{"formula": "BaMg5As4", "sg": "P-3m1", "xc": "DFT (r2SCAN)", "net magnetic moment μ [μB per atom]": 0.0}
{"formula": "chalcopyrite copper aluminum sulfide", "xc": "r2SCAN+rVV10", "net magnetic moment μ [μB per atom]": 0.0}
{"formula": "BiCdO2Cl", "sg": "Pnma", "xc": "HSE06+D3", "net magnetic moment μ [μB per atom]": 0.0}
{"formula": "La2SnO", "sg": "P4/nmm", "xc": "DFT (r2SCAN)", "net magnetic moment μ [μB per atom]": 0.0}